Computed values

Q: What does HSE06 on r²SCAN geometries give for an O atom (bonded to 2 In, 1 Ga and 1 Zn; 2.44 Å from the defect) at an O vacancy (charge 0; the missing O was bonded to 3 In; nearest metals In at 1.9 Å, In at 2.1 Å, In at 2.4 Å, Ga at 3.3 Å and Ga at 3.6 Å) in amorphous InGaZnO4 with a low mass density of 4.75 g cm⁻³ (remark: such values missed their lab check; a learned potential made the glass)?
A: The nuclear quadrupole coupling constant C_Q of ¹⁷O is 2.32 MHz.